Computed values

GaRhFeRu (space group F-43m) | SevenNet-0 (machine-learned potential) | speed of sound (longitudinal, polycrystalline) 4.840 km s⁻¹ | v_t (polycrystal) 1.527 km s⁻¹ | Debye temperature Θ_D from the average sound velocity 216.5 K
orthorhombic LaGaO3 (space group Pnma), Hf substituting for La, 1 in 8 | r²SCAN | length of lattice vector a 5.555 Å | b 7.814 Å | length of lattice vector c 5.491 Å | mean dopant-site bond length (CN = 8) 2.359 Å | relative change in mean atomic volume 0.775 %